DFT-PBEsol predicts that the (11-20) surface of BaZnOS (space group P3m1) (4.0 Å film) has an electron affinity (EA) of 1.65 eV.
DFT (r2SCAN) predicts that PdRhRu12 (space group P2/m, No. 10) has a theoretical density of 12.36 g/cc, an average nearest-neighbour interatomic distance of 2.643 angstrom, an a-axis lattice constant of 4.644 angstrom, a lattice parameter b of 2.679 angstrom, a unit-cell parameter c of 15.43 angstrom and an interaxial angle β in the conventional cell of 95.74 °.
r2SCAN+rVV10 predicts that BaSrSO (space group I-4m2, No. 119) has a calculated band gap Eg of 2.38 eV.
PET-MAD-S 1.6 (machine-learned potential) predicts that a strontium dopant on a barium site in Ba2ScPd4Sb3 (space group C222, No. 21) (1 in every 6 substituted) has a ΔE_sub of 0.08 eV.
rev-vdW-DF2 predicts that a sodium dopant on a niobium site in M-fergusonite lutetium orthoniobate (1 in every 4 substituted) (remark: doubtful: it includes the strain energy of another functional's geometry) has a ΔE_sub of 12.16 eV.
HSE06+D3(BJ) gives a phosphorus dopant on a selenium site (site 3 of 3) in Hf3Sn2S7Se3 (space group P3m1, No. 156) (1 in every 9 substituted) a calculated highest occupied to lowest unoccupied eigenvalue gap of 0.000 eV.
PET-OMat-S+D3(BJ) (machine-learned potential) predicts that a (0 1 0)-oriented surface of In2Ga3P2Sb3 (space group Cm, No. 8) (4.2 Å thick) has a surface formation energy of 0.56 J/m².
SevenNet-l3i5 (machine-learned potential) predicts that As substituting for O (site 1 of 4) in Sr3Sn2O7 (space group Cmcm) (1 in 28) has a ΔE_sub of 5.87 eV.
DFT-PBEsol gives the (001) surface of Pt5Ni7 (space group C2/m) (5.5 Å film) a work function of 5.23 eV.
DFT (LDA) predicts that a nickel dopant on a silicon site in CaRhSi (space group P4/nmm, No. 129) (1 in every 8 substituted) has an electronic density of states near the Fermi level (within about 0.4 eV) of 0.503 states/eV per atom.
DFT-PBEsol gives a zinc dopant on a germanium site (next to 4 Ge, 1 Nb, 5 Si and 4 Ti) in Ti3NbGe5Si3 (space group P2, No. 3) (1 in every 15 substituted) an electronic density of states near the Fermi level (within about 0.4 eV) of 0.357 states/eV per atom.
r2SCAN+D3(BJ) predicts that a sheet of W3MoS7Se (space group Pm) (1 layer) has a cleavage energy of 0.45 J/m².